First-principles data

At the hybrid DFT (HSE06) level, O incorporated on the N sublattice complexed with Si incorporated on the Al sublattice (O(N)–Si(Al)) in Al1 N1 (charge -1, spin 1/2, about Cs symmetry, nucleus: N with 3 Al at 1.88 to 1.91 Å and 1 Si at 1.96 Å, 1.96 Å from the atom with the most spin, mean of 2 alike) shows a spin-up minus spin-down p occupation in the atom's PAW sphere of 0.025 electrons.
At the DFT (r2SCAN) level, a Zn atom (bonded to 4 O; 2.70 Å from the defect) at interstitial H (charge -1; as H on metal; nearest metals Ga at 1.6 Å, Ga at 2.7 Å, Zn at 2.7 Å, Zn at 3.0 Å and Zn at 3.3 Å) in amorphous In-Ga-Zn oxide (In:Ga:Zn = 1:2:1) (remark: such values missed their lab check; a learned potential made the glass; usually not the lowest form at this charge) shows a ⁶⁷Zn quadrupolar coupling constant C_Q of -11.1 MHz and a ηQ of 0.83.
At the DFT (r2SCAN) level, C incorporated on the As sublattice (C(As)) in Al1 As1 (charge -1, Td symmetry, local vibrational mode: the 3rd highest of 4, mostly of atoms other than the defect's C, degenerate, in a phonon gap) (remark: its lab check passed, but had no case like this) shows a ν_harm of 287 1/cm and a harmonic frequency calculated in the 64-atom host supercell with one k-point of 288 1/cm.
According to LAK on r²SCAN geometries, an O atom (bonded to 2 In and 2 Zn; 3.47 Å from the defect) at interstitial H (charge -1; as a hydroxyl; nearest metals In at 2.2 Å, In at 2.5 Å, Zn at 2.5 Å, In at 2.9 Å and Zn at 3.2 Å) in a-InZnO (In:Zn = 2:1) (remark: such values missed their lab check; a learned potential made the glass; it may ionize in a larger cell; metals trap two of the electrons, and in HSE06 such forms are almost never as stable as charge +1; the sign means little, as η is near 1) has a nuclear quadrupole coupling constant C_Q of ¹⁷O of 2.74 MHz.